Calculated properties

monoclinic SeOI2 [No. 11] (constrained to the SOI2 lattice) was studied in r2SCAN+D3(BJ) (remark: doubtful), where its mean electron effective mass equals 0.82 electron masses.

Within MS2, orthorhombic Ge2SSe [No. 31] (biaxial ε∥ = +1.6%, (010) plane) is found to have a mean electron effective mass of 0.33 electron masses.

triclinic C9H11ClN2O [No. 2] (at 1 GPa) was studied in optB88-vdW (remark: doubtful), where its mean electron effective mass equals 5.07 electron masses.

Li2KICl2 [I-42m] (on the lattice of Li2TlICl2) was studied in AM05, where its mean electron effective mass equals 0.41 electron masses.

Within GGA-PBEsol, orthorhombic rubidium mercury scandium telluride RbHg2ScTe4 [No. 23] (+0.75% shear, axes [010] and [100]) is found to have a mean electron effective mass of 0.48 electron masses.

wurtzite aluminum nitride (+4.5% shear, axes [1-100] and [11-20]) was studied in TM, where its mean electron effective mass equals 0.30 electron masses.

Within LDA, orthorhombic Ba3SiS [No. 74] (remark: doubtful: the gap is so narrow that the bands may be inverted) is found to have a mean electron effective mass of 0.49 electron masses.

Within r2SCAN+D3(BJ), tetragonal carbon disulfide [No. 136] (at 0.5 GPa) (remark: doubtful) is found to have a mean electron effective mass of 1.08 electron masses.

Within MVS, rhombohedral potassium rhodium selenide KRhSe2 [No. 166] (+1% uniaxial strain parallel to [0001]) is found to have a mean electron effective mass of 0.37 electron masses.

Within rVV10, monoclinic hexachlorobenzene [No. 14] (biaxial ε∥ = +1%, (100) plane) is found to have a mean electron effective mass of 0.72 electron masses.

tetragonal ZrSr2O2Te2 [No. 139] was studied in mBJ, where its mean electron effective mass equals 0.61 electron masses.

Within r²SCAN, CaK2Se2 [P-3m1] (+1.6% biaxial strain in the (10-10) plane, other dimensions held) is found to have a mean electron effective mass of 0.28 electron masses.

trigonal nickel platinum oxide NiPtO4 [No. 164] was studied in optB88-vdW (remark: doubtful: the gap is so narrow that the bands may be inverted), where its mean electron effective mass equals 1.25 electron masses.

Within r²SCAN, CoRh3Sb4P4 [P1] (remark: doubtful) is found to have a mean electron effective mass of 0.89 electron masses.

C3Se2 [Cmce] was studied in HSE06+D3(BJ), where its mean electron effective mass equals 1.00 electron masses.

Within GLLB-SC, tetragonal calcium carbide [No. 139] (biaxial ε∥ = -1.2%, (110) plane) (remark: doubtful) is found to have a mean electron effective mass of 0.46 electron masses.

Within LDA, monoclinic silver titanium fluoride Ag3TiF7 [No. 8] is found to have a mean electron effective mass of 0.72 electron masses.

Within rev-vdW-DF2, monoclinic strontium bismuth oxide SrBi2O4 [No. 12] (biaxial ε∥ = -1%, (100) plane) is found to have a mean electron effective mass of 0.47 electron masses.

orthorhombic HfYNO2 [No. 24] (at 10 GPa) was studied in r²SCAN, where its mean electron effective mass equals 0.56 electron masses.

Within r²SCAN, rhombohedral Be3Hg2SSe4 [No. 160] is found to have a mean electron effective mass of 0.12 electron masses.

Within AK13, tetragonal strontium lead tungsten sulfide SrPbW2S8 [No. 82] (remark: doubtful) is found to have a mean electron effective mass of 1.51 electron masses.

Within r2SCAN+rVV10, triclinic C26H8Br2F14N2O4 [No. 2] (at 1 GPa) is found to have a mean electron effective mass of 2.16 electron masses.

hexagonal copper(I) cyanide [No. 183] was studied in r2SCAN+D3(BJ) (remark: doubtful: two programs disagree under rev-vdW-DF2), where its mean electron effective mass equals 0.31 electron masses.

Within rVV10, triclinic C12H12N2Se2 [No. 2] (at 3 GPa) is found to have a mean electron effective mass of 1.51 electron masses.

monoclinic As2Sb2Se3Te3 [No. 10] was studied in HLE16, where its mean electron effective mass equals 0.16 electron masses.

CCl4 [I-42m] was studied in LDA+SOC, where its mean electron effective mass equals 2.11 electron masses.

Within rev-vdW-DF2, trigonal ZnGeIn2O5 [No. 156] is found to have a mean electron effective mass of 0.21 electron masses.

tetragonal CdPb4Se2Te3 [No. 107] was studied in r²SCAN, where its mean electron effective mass equals 0.17 electron masses.

Within r²SCAN, monoclinic PbGe3O8 [No. 12] is found to have a mean electron effective mass of 0.19 electron masses.

monoclinic Mg5S3Se2 [No. 8] was studied in r²SCAN, where its mean electron effective mass equals 0.25 electron masses.

Within GGA-PBEsol, trigonal AlGa7Te2Se6 [No. 156] is found to have a mean electron effective mass of 0.11 electron masses.

cubic carbon dioxide [No. 205] (-1.5% uniaxial strain parallel to [110]) was studied in r2SCAN+rVV10, where its mean electron effective mass equals 0.71 electron masses.